Simulation summary

Formula & Theory & Remark & Highest occupied level minus bulk valence band maximum [eV] & Lowest empty level relative to the bulk CBM [eV] \\
\hline
the Σ99 (557)[1-10] symmetric tilt grain boundary in diamond-cubic Si & PBEsol & from thin grains and few k-points, so it can be tenths of an eV off; a lower structure may exist; the cell has a built-in field; may depend on the cell's size & -0.14 & 0.04 \\
Σ21 (4-21)[11-2] symmetric tilt grain boundary in rock-salt MgO & PBEsol & from thin grains and few k-points, so it can be tenths of an eV off & 0.08 & -1.18 \\